When rock-salt strontium telluride is calculated with G0W0 from r²SCAN (with r²SCAN's spin-orbit coupling added), the calculated least direct gap by G0W0 with spin-orbit coupling is 3.91 eV and the calculated excess of the least direct gap over the band gap by G0W0 with spin-orbit coupling is 0.83 eV.
When TiTa4S10 (space group #160) is calculated with r²SCAN+rVV10, the density is 6.17 g/cm³, the energy above competing phases is 36 meV/atom, the cohesive energy is 5.84 eV/atom and the states at Fermi level is 0.55 per eV per atom.